{"compound": "orthorhombic nickel germanide", "method": "r2SCAN", "upshift of the highest-wavenumber Raman line at 1% compressive linear strain [cm-1]": 13.2}
{"compound": "Ni2AlGe2", "space_group": "P3m1", "method": "r2SCAN+rVV10", "upshift of the highest-wavenumber Raman line at 1% compressive linear strain [cm-1]": 21.3}